Simulation summary

| Crystal | System | Method | Remark | Local s spin magnetization inside the PAW sphere [electrons] | p-orbital spin population in the atom's PAW sphere [electrons] |
|---|---|---|---|---|---|
| glassy InGaZnO$_{4}$ | O atom (neighbours In at 2.04 Å (which has 4 O), In at 2.06 Å (5 O), In at 2.24 Å (6 O); 3.23 Å from the defect) at an O vacancy (charge +1; the missing O was bonded to 3 In and 1 Zn; nearest metals Zn at 1.8 Å, In at 2.0 Å, In at 2.3 Å, In at 2.5 Å and Ga at 3.6 Å) | r²SCAN | a learned potential made the glass; this form is never the stable one in HSE06 | 0.004 | 0.060 |